Calculated properties

With LDA, we obtain for LiTiRhSi (F-43m) a hole mass (harmonic mean over directions) of 1.092 m_e, a shear modulus (Hill average) of 95.80 GPa, a Young's modulus (Hill average) of 243.6 GPa, an elastic constant C11 of 252.7 GPa and an elastic constant C12 of 139.9 GPa.

Calculations on Ca4Bi6O13 (Amm2) with LDA yield a hole mass (harmonic mean over directions) of 1.213 m_e.

Calculations on Mo$_3$S$_5$Se (P3m1) with rVV10 yield a hole mass (harmonic mean over directions) of 0.921 m_e, a shear modulus (Hill average) of 35.32 GPa, a Young's modulus (Hill average) of 87.65 GPa, an elastic constant C11 of 199.5 GPa and an elastic constant C12 of 53.29 GPa.

Calculations on MgTiRhIn (F-43m) with mTASK (remark: doubtful) yield a hole mass (harmonic mean over directions) of 0.790 m_e.

With r2SCAN-L, we obtain for NaICl$_6$ (R-3) a hole mass (harmonic mean over directions) of 3.919 m_e.

With LDA, we obtain for CaAl$_2$C$_2$ (P-3m1) a hole mass (harmonic mean over directions) of 0.486 m_e, a shear modulus (Hill average) of 118.5 GPa, a Young's modulus (Hill average) of 276.9 GPa, an elastic constant C11 of 322.7 GPa and an elastic constant C12 of 70.04 GPa.

Calculations on CsCaBrCl2 (P4/mbm) with PBEsol yield a hole mass (harmonic mean over directions) of 1.454 m_e, a shear modulus (Hill average) of 12.85 GPa, a Young's modulus (Hill average) of 32.71 GPa, an elastic constant C11 of 39.30 GPa, an elastic constant C12 of 14.97 GPa and an elastic constant C13 of 14.17 GPa.

Calculations on KLiO (P4/nmm) with r2SCAN (remark: doubtful) yield a hole mass (harmonic mean over directions) of 2.070 m_e.

With LDA (VWN), we obtain for ScInAl$_2$O$_6$ (P-3m1) a hole mass (harmonic mean over directions) of 1.520 m_e.

With PBEsol, we obtain for Be4Zn4S7Se (P3m1) a hole mass (harmonic mean over directions) of 0.554 m_e, a shear modulus (Hill average) of 43.78 GPa, a Young's modulus (Hill average) of 111.9 GPa, an elastic constant C11 of 140.9 GPa and an elastic constant C12 of 56.47 GPa.

Calculations on RbLiMgS$_2$ (I-4m2) with PBEsol yield a hole mass (harmonic mean over directions) of 1.266 m_e, a shear modulus (Hill average) of 15.56 GPa, a Young's modulus (Hill average) of 39.29 GPa, an elastic constant C11 of 68.44 GPa and an elastic constant C12 of 9.44 GPa.

With GLLB-SC, we obtain for ordered Sn$_{0.5}$Si$_{0.5}$S$_2$ (I-4) a hole mass (harmonic mean over directions) of 0.968 m_e.

Calculations on YPSe$_4$ (P-1) with r2SCAN+D3(BJ) (remark: doubtful) yield a hole mass (harmonic mean over directions) of 1.137 m_e.

Calculations on CaZrCl$_6$ (Fm-3m) with GLLB-SC (remark: doubtful) yield a hole mass (harmonic mean over directions) of 2.259 m_e.

Calculations on K$_2$Lu$_4$TaNbO$_{12}$ (Cm) with r2SCAN (remark: doubtful) yield a hole mass (harmonic mean over directions) of 1.997 m_e.

With vdW-DF3-opt1, we obtain for HfZrSn$_2$S$_8$ (Cm) a hole mass (harmonic mean over directions) of 0.814 m_e and an energy of mixing from ZrSnS4 and HfSnS4 in the P3m1 structure of 0.205 meV/atom.

With PBEsol, we obtain for Ca$_4$Sn$_2$Te$_3$Se$_3$ (C2/m) (remark: doubtful: it relaxed to a cell whose proportions differ from the given one's by over 8%) a hole mass (harmonic mean over directions) of 0.345 m_e, a shear modulus (Hill average) of 26.43 GPa, a Young's modulus (Hill average) of 66.56 GPa, a highest zone-centre vibration of the computed cell of 235.6 cm⁻¹, an energy of mixing from Ca2SnTe3 and Ca2SnSe3 in the P-3m1 structure of 23.55 meV/atom and a Poisson's ratio (Hill average) of 0.259.

Calculations on KGaSSe (C2/m) with LDA (remark: doubtful) yield a hole mass (harmonic mean over directions) of 0.453 m_e.

Calculations on KCd$_2$InTeSe$_3$ (Cm) with r2SCAN yield a hole mass (harmonic mean over directions) of 0.409 m_e and a highest zone-centre vibration of the computed cell of 213.2 cm⁻¹.

Calculations on Ba$_2$Ac$_2$O$_4$IBr (Amm2) with BEEF-vdW (remark: doubtful) yield a hole mass (harmonic mean over directions) of 2.081 m_e.

Calculations on AgGaSTe (I2$_1$2$_1$2$_1$) with r2SCAN (remark: doubtful) yield a hole mass (harmonic mean over directions) of 0.586 m_e.

With r2SCAN, we obtain for NaLi$_5$TePo$_2$ (Imm2) a hole mass (harmonic mean over directions) of 0.464 m_e, a highest zone-centre vibration of the computed cell of 331.1 cm⁻¹ and an energy of mixing from Na6TePo2 and Li6TePo2 in the Immm structure of 18.46 meV/atom.

With r2SCAN, we obtain for Cu$_2$InGaTe$_4$ (I-42m) (remark: doubtful: the gap is so narrow that the bands may be inverted) a hole mass (harmonic mean over directions) of 0.131 m_e.

Calculations on BaCaGe$_4$S$_{10}$ (P1) with PBEsol yield a hole mass (harmonic mean over directions) of 0.559 m_e, a shear modulus (Hill average) of 19.59 GPa, a Young's modulus (Hill average) of 50.68 GPa, a Poisson's ratio (Hill average) of 0.293 and a longitudinal speed of sound in a polycrystal of 4.263 km/s.